Simulation summary

Calculations on CrFeCo₁₄ (#123) with DFT-r2SCAN yield a N_3d(E_F) of Cr in states/(eV·Cr atom) of 0.86, a N_3d(E_F) of Fe in states/(eV·Fe atom) of 0.52 and a N_3d(E_F) of Co in states/(eV·Co atom) of 0.55.

With r²SCAN+rVV10, we obtain for Na2ThPa2Te6 (C2/m) a N_6d(E_F) of Th in states/(eV·Th atom) of 0.61, a N_5f(E_F) of Th in states/(eV·Th atom) of 0.30, a N_6d(E_F) of Pa in states/(eV·Pa atom) of 0.49, a N_5f(E_F) of Pa in states/(eV·Pa atom) of 2.01, a N_5s(E_F) of Te in states/(eV·Te atom) of 0.005 and a N_5p(E_F) of Te in states/(eV·Te atom) of 0.074.

Calculations on EuNiSi2 (Cmcm) with DFT-r2SCAN yield a N_5d(E_F) of Eu in states/(eV·Eu atom) of 0.41, a N_4f(E_F) of Eu in states/(eV·Eu atom) of 0.97, a N_3d(E_F) of Ni in states/(eV·Ni atom) of 0.32 and a N_3p(E_F) of Si in states/(eV·Si atom) of 0.23.

With DFT-r2SCAN, we obtain for La₂Ru₃Sn₅ (#72) a N_5d(E_F) of La in states/(eV·La atom) of 0.20, a N_4f(E_F) of La in states/(eV·La atom) of 0.036, a N_4d(E_F) of Ru in states/(eV·Ru atom) of 0.31, a N_5s(E_F) of Sn in states/(eV·Sn atom) of 0.012 and a N_5p(E_F) of Sn in states/(eV·Sn atom) of 0.12.

With DFT-r2SCAN, we obtain for Y₈AuIn₃ (#186) a N_4d(E_F) of Y in states/(eV·Y atom) of 0.94, a N_5d(E_F) of Au in states/(eV·Au atom) of 0.15, a N_5s(E_F) of In in states/(eV·In atom) of 0.016 and a N_5p(E_F) of In in states/(eV·In atom) of 0.24.

Calculations on LaY₂PdPt₂Sn₃ (#38) with DFT-r2SCAN yield a N_5d(E_F) of La in states/(eV·La atom) of 0.37, a N_4f(E_F) of La in states/(eV·La atom) of 0.040, a N_4d(E_F) of Y in states/(eV·Y atom) of 0.36, a N_4d(E_F) of Pd in states/(eV·Pd atom) of 0.14, a N_5d(E_F) of Pt in states/(eV·Pt atom) of 0.14 and a N_5s(E_F) of Sn in states/(eV·Sn atom) of 0.037.

Calculations on BaSrPd₄ (#216) with DFT-r2SCAN yield a N_5d(E_F) of Ba in states/(eV·Ba atom) of 0.27, a N_4d(E_F) of Sr in states/(eV·Sr atom) of 0.16 and a N_4d(E_F) of Pd in states/(eV·Pd atom) of 0.12.

Calculations on TbRh4B4 (P42/nmc) with DFT-r2SCAN yield a N_5d(E_F) of Tb in states/(eV·Tb atom) of 0.58, a N_4d(E_F) of Rh in states/(eV·Rh atom) of 0.56 and a N_2p(E_F) of B in states/(eV·B atom) of 0.27.

Calculations on CuAl₄ (#87) with DFT-r2SCAN yield a N_3d(E_F) of Cu in states/(eV·Cu atom) of 0.12 and a N_3p(E_F) of Al in states/(eV·Al atom) of 0.24.

Calculations on Ba₂Zn₄InAl₃ (#115) with DFT-r2SCAN yield a N_5d(E_F) of Ba in states/(eV·Ba atom) of 0.68, a N_3d(E_F) of Zn in states/(eV·Zn atom) of 0.013, a N_5s(E_F) of In in states/(eV·In atom) of 0.052, a N_5p(E_F) of In in states/(eV·In atom) of 0.42 and a N_3p(E_F) of Al in states/(eV·Al atom) of 0.58.

Calculations on CoMn2Ti2S8 (C2/m) with DFT-r2SCAN yield a N_3d(E_F) of Co in states/(eV·Co atom) of 0.22, a N_3d(E_F) of Mn in states/(eV·Mn atom) of 0.37, a N_3d(E_F) of Ti in states/(eV·Ti atom) of 0.33 and a N_3p(E_F) of S in states/(eV·S atom) of 0.18.

With DFT-r2SCAN, we obtain for TaV₅W₆ (#71) a N_5d(E_F) of Ta in states/(eV·Ta atom) of 0.48, a N_3d(E_F) of V in states/(eV·V atom) of 0.82 and a N_5d(E_F) of W in states/(eV·W atom) of 0.62.